Crystal & Symmetry & Method & Remark & Result \\
\hline
MgHgSi2As4 & Ama2 & PET-OMAD-S (machine-learned potential) & - & highest zone-center phonon frequency of the computed cell 447.4 cm^-1; relative energy vs. I$\bar{4}$ ordering 75.95 meV atom⁻¹ \\
NiPdIn2 & Pmm2 & SevenNet-0 (machine-learned potential) & - & highest zone-center phonon frequency of the computed cell 190.4 cm^-1; relative energy vs. Pmmm ordering 0.401 meV atom⁻¹ \\
AgSbS$_{2}$ (silver antimony sulfide) & Pma2, No. 28 & MACE-MPA-0+D3(BJ) (machine-learned potential) & - & highest zone-center phonon frequency of the computed cell 299.0 cm^-1 \\
CrInTe$_{4}$ (chromium indium telluride) & P2/m, No. 10 & MACE-MPA-0 (machine-learned potential) & - & highest zone-center phonon frequency of the computed cell 214.5 cm^-1 \\
AgSnBi intermetallic & P$\bar{4}$3m, No. 215 & SevenNet-0 (machine-learned potential) & - & highest zone-center phonon frequency of the computed cell 115.8 cm^-1; relative energy vs. F$\bar{4}$3m ordering -4.401 meV atom⁻¹ \\
CsTlRuBr$_{6}$ (cesium thallium ruthenium bromide) & P4$_{2}$/mmc, No. 131 & PET-OMat-S (machine-learned potential) & - & highest zone-center phonon frequency of the computed cell 226.2 cm^-1; relative energy vs. F$\bar{4}$3m ordering -1.751 meV atom⁻¹ \\
YbPt$_{5}$ intermetallic & Cm, No. 8 & PET-OMat-S (machine-learned potential) & - & highest zone-center phonon frequency of the computed cell 247.2 cm^-1 \\
KLaZrSnO$_{6}$ & P$\bar{4}$2$_{1}$m, No. 113 & MACE-MPA-0+D3(BJ) (machine-learned potential) & - & highest zone-center phonon frequency of the computed cell 745.7 cm^-1; relative energy vs. I$\bar{4}$ ordering 10.57 meV atom⁻¹ \\
PtPdSb$_{4}$ (platinum palladium antimonide) & Imma, No. 74 & PET-MAD-S 1.6 (machine-learned potential) & doubtful: it relaxed to a cell whose proportions differ from the given one's by over 8% & highest zone-center phonon frequency of the computed cell 140.4 cm^-1; relative energy vs. P4/mmm ordering -1.740 meV atom⁻¹ \\